| formula | space group | method | total magnetic moment per atom [μB per atom] |
|---|---|---|---|
| NaAlH$_4$ | No. 14 | r2SCANh | 0.00 |